The (001) surface of dinickel boride [Pnma] (d_slab = 9.3 Å) was studied in PET-OMat-S (machine-learned potential), where its surface energy equals 2.23 J/m².

Within DFT-r2SCAN, the (100) surface of Mg₃Pt₇ [C2/m] (d_slab = 6.9 Å) is found to have a surface energy of 1.53 J/m².

The (10-11) surface of AlB2-type yttrium diboride [P6/mmm] (d_slab = 20.5 Å) was studied in DFT-r2SCAN, where its surface energy equals 1.80 J/m².

The (110) surface of ordered InP₀.₅As₀.₅ [Pca2₁] (d_slab = 10.3 Å) was studied in PET-OMat-S (machine-learned potential), where its surface energy equals 0.55 J/m².

The (110) surface of MgHfPtPd [F-43m] (d_slab = 6.8 Å) was studied in DFT-r2SCAN, where its surface energy equals 1.47 J/m².

Within DFT (LDA), the (11-20) surface of CaMg₅P₄ [P-3m1] (d_slab = 6.3 Å) (remark: doubtful: it includes the strain energy of another functional's geometry) is found to have a surface energy of 1.09 J/m².

The (010) surface of Au₃In₂Bi [Cmcm] (d_slab = 7.7 Å) was studied in DFT-HSE06 (remark: doubtful: it includes the strain energy of another functional's geometry), where its surface energy equals 0.66 J/m².

Within WC, the (110) surface of Mg2RhAu [P4/mmm] (11.4 Å film) (remark: doubtful: it includes the strain energy of another functional's geometry) is found to have a surface energy of 1.49 J/m².